Computed values

When Cs4AuCl3 (space group Cmmm, No. 65) is calculated with r2SCAN+rVV10, the occupation n_5p per Cs atom is 6.0, the band center ε_5p − E_VBM of occupied Cs states is -7.27 eV, the occupation n_5d per Au atom is 10, the band center ε_5d − E_VBM of occupied Au states is -1.15 eV, the occupation n_3p per Cl atom is 5.8 and the band center ε_3p − E_VBM of occupied Cl states is -1.70 eV.
When Sr3PtIn3Ge2 (space group P-62m) is calculated with r²SCAN, the occupation n_4s per Ge atom is 1.5, the band center ε_4s − E_F of occupied Ge states is -7.92 eV, the occupation n_4p per Ge atom is 3.5 and the band center ε_4p − E_F of occupied Ge states is -1.63 eV.
We ran r²SCAN on Ca2InSn3 (space group Cmmm, No. 65) and found that its occupation n_5s per In atom is 1.5, its band center ε_5s − E_F of occupied In states is -4.84 eV, its occupation n_5p per In atom is 2.0, its band center ε_5p − E_F of occupied In states is -3.22 eV, its occupation n_5s per Sn atom is 1.6 and its band center ε_5s − E_F of occupied Sn states is -6.97 eV.
We ran r2SCAN+rVV10 on La6PdTe2 (space group P-62m, No. 189) and found that its occupation n_5s per Te atom is 1.6, its band center ε_5s − E_F of occupied Te states is -12.08 eV, its occupation n_5p per Te atom is 4.2 and its band center ε_5p − E_F of occupied Te states is -3.96 eV.
When Rb3Y(BO3)2 (space group P-3m1, No. 164) is calculated with r²SCAN, the occupation n_2p per O atom is 5.0 and the band center ε_2p − E_VBM of occupied O states is -2.51 eV.
We ran r²SCAN on Y4Fe3B6 (space group C2/m, No. 12) and found that its occupation n_4d per Y atom is 2.2, its band center ε_4d − E_F of occupied Y states is -2.27 eV, its occupation n_3d per Fe atom is 6.7, its band center ε_3d − E_F of occupied Fe states is -2.36 eV, its occupation n_2p per B atom is 2.5 and its band center ε_2p − E_F of occupied B states is -4.51 eV.
We ran r2SCAN+rVV10 on C11H15ClN2O3S (space group P-1, No. 2) and found that its occupation n_2p per N atom is 4.0, its band center ε_2p − E_VBM of occupied N states is -5.29 eV, its occupation n_3p per S atom is 1.6, its band center ε_3p − E_VBM of occupied S states is -7.36 eV, its occupation n_3p per Cl atom is 5.2 and its band center ε_3p − E_VBM of occupied Cl states is -2.02 eV.
We ran r2SCAN+U+rVV10 on CuSb2Xe4F20 (space group I-4, No. 82) and found that its occupation n_5p per Xe atom is 4.6, its band center ε_5p − E_VBM of occupied Xe states is -1.91 eV, its occupation n_2p per F atom is 5.6 and its band center ε_2p − E_VBM of occupied F states is -2.35 eV.
We ran r²SCAN on CrPd7Cu4 (space group C2/m, No. 12) and found that its occupation n_3d per Cr atom is 4.8, its band center ε_3d − E_F of occupied Cr states is -1.88 eV, its occupation n_4d per Pd atom is 9.4, its band center ε_4d − E_F of occupied Pd states is -2.61 eV, its occupation n_3d per Cu atom is 9.8 and its band center ε_3d − E_F of occupied Cu states is -2.13 eV.
We ran r²SCAN on Ba7Ga4Ge9 (space group Fmm2) and found that its occupation n_5p per Ba atom is 6.0, its band center ε_5p − E_F of occupied Ba states is -13.91 eV, its occupation n_4s per Ga atom is 1.2, its band center ε_4s − E_F of occupied Ga states is -6.83 eV, its occupation n_4p per Ga atom is 2.4 and its band center ε_4p − E_F of occupied Ga states is -3.62 eV.
We ran r²SCAN on FePd8Au3 (space group P-1, No. 2) and found that its occupation n_3d per Fe atom is 6.3, its band center ε_3d − E_F of occupied Fe states is -4.12 eV, its occupation n_4d per Pd atom is 9.4, its band center ε_4d − E_F of occupied Pd states is -2.37 eV, its occupation n_5d per Au atom is 9.7 and its band center ε_5d − E_F of occupied Au states is -4.19 eV.
When bismuth pentafluoride (space group C2/c, No. 15) is calculated with r2SCAN+rVV10, the occupation n_6s per Bi atom is 0.9, the band center ε_6s − E_VBM of occupied Bi states is -7.78 eV, the occupation n_6p per Bi atom is 0.8, the band center ε_6p − E_VBM of occupied Bi states is -3.21 eV, the occupation n_2p per F atom is 5.5 and the band center ε_2p − E_VBM of occupied F states is -1.33 eV.
We ran r²SCAN on Mg3Pd3Sn (space group Cmmm) and found that its occupation n_4d per Pd atom is 9.6, its band center ε_4d − E_F of occupied Pd states is -3.44 eV, its occupation n_5s per Sn atom is 1.5, its band center ε_5s − E_F of occupied Sn states is -7.83 eV, its occupation n_5p per Sn atom is 3.3 and its band center ε_5p − E_F of occupied Sn states is -3.19 eV.
We ran r²SCAN on La2AgSn2 (space group C2/m, No. 12) and found that its occupation n_5s per Sn atom is 1.4, its band center ε_5s − E_F of occupied Sn states is -7.56 eV, its occupation n_5p per Sn atom is 3.0 and its band center ε_5p − E_F of occupied Sn states is -2.23 eV.
When PbFeBr5 (space group C2/c) is calculated with r2SCAN+U+rVV10, the occupation n_6s per Pb atom is 2.0, the band center ε_6s − E_VBM of occupied Pb states is -6.84 eV, the occupation n_6p per Pb atom is 1.4, the occupation n_3d per Fe atom is 5.9, the band center ε_3d − E_VBM of occupied Fe states is -6.35 eV and the occupation n_4p per Br atom is 5.4.
When Au4InSi (space group P-1, No. 2) is calculated with r²SCAN, the occupation n_5d per Au atom is 9.6, the band center ε_5d − E_F of occupied Au states is -4.91 eV, the occupation n_5s per In atom is 1.4, the band center ε_5s − E_F of occupied In states is -5.69 eV, the occupation n_5p per In atom is 2.1 and the band center ε_5p − E_F of occupied In states is -3.88 eV.
When K3DyAs2S8 (space group C2/c, No. 15) is calculated with r2SCAN+rVV10, the occupation n_3p per S atom is 4.7 and the band center ε_3p − E_VBM of occupied S states is -1.95 eV.
When LaIrGe (space group P63/mmc) is calculated with r²SCAN, the occupation n_4s per Ge atom is 1.4, the band center ε_4s − E_F of occupied Ge states is -9.12 eV, the occupation n_4p per Ge atom is 2.8 and the band center ε_4p − E_F of occupied Ge states is -3.19 eV.
When Na6Fe2(CO3)4(SO4) (space group Fddd, No. 70) is calculated with r2SCAN+U, the occupation n_2p per O atom is 4.9 and the band center ε_2p − E_VBM of occupied O states is -4.53 eV.
We ran r²SCAN on V4SnSiC2 (space group P-6m2, No. 187) and found that its occupation n_3d per V atom is 3.9, its band center ε_3d − E_F of occupied V states is -2.69 eV, its occupation n_5s per Sn atom is 1.4, its band center ε_5s − E_F of occupied Sn states is -8.21 eV, its occupation n_5p per Sn atom is 2.8 and its occupation n_3p per Si atom is 2.9.
When CoIrSi (space group P4/nmm, No. 129) is calculated with r²SCAN, the occupation n_3d per Co atom is 7.9, the band center ε_3d − E_F of occupied Co states is -2.51 eV, the occupation n_5d per Ir atom is 8.1, the band center ε_5d − E_F of occupied Ir states is -3.41 eV, the occupation n_3p per Si atom is 2.9 and the band center ε_3p − E_F of occupied Si states is -5.05 eV.
We ran r2SCAN+U+rVV10 on Rb2MoBr5Cl (space group Fmm2) and found that its occupation n_3p per Cl atom is 5.4 and its band center ε_3p − E_VBM of occupied Cl states is -2.28 eV.
We ran r2SCAN+rVV10 on Rb2HfI2Cl4 (space group I4/mmm, No. 139) and found that its occupation n_4p per Rb atom is 6.0, its band center ε_4p − E_VBM of occupied Rb states is -9.61 eV, its occupation n_5d per Hf atom is 2.5, its occupation n_5p per I atom is 5.4, its band center ε_5p − E_VBM of occupied I states is -0.89 eV and its occupation n_3p per Cl atom is 5.5.
We ran r²SCAN on BaAgMnSe3 (space group P21/m) and found that its occupation n_4p per Se atom is 5.0 and its band center ε_4p − E_F of occupied Se states is -2.52 eV.